{"formula": "a shorted capacitor of tetragonal (P4mm) PbZr0.5Ti0.5O3 (001) between O-ended IrO2(101) electrodes", "case": "11 cation planes thick, ending in PbO, ordered alloy, rutile IrO2 strained to fit the film, single domain", "xc": "r²SCAN+rVV10", "remark": "not checked against measurements", "minor principal strain imposed on the electrode to fit the film (positive in tension) [%]": -5.9, "first principal strain ε_1 of the electrode lattice-matched to the film (tension positive) [%]": 2.5}